Calculations on N on the O site next to Zn on the In site in cubic indium sesquioxide (charge +1, spin 1/2, on the In site with 6 O at a mean 2.19 Å, about C1 symmetry, nucleus: In with 5 O at 2.16 to 2.20 Å and 1 N at 2.27 Å, 2.27 Å from the atom with the most spin) with HSE06 hybrid DFT yield a quadrupole coupling eQVzz/h of ¹¹⁵In of 127 MHz, a field-gradient asymmetry η of 0.59, a net spin on the atom (in its Voronoi cell) of -0.001 electrons, a net s spin on the atom (in its PAW sphere) of -0.004 electrons, a net p spin on the atom (in its PAW sphere) of -0.001 electrons and a net d spin on the atom (in its PAW sphere) of 0.003 electrons.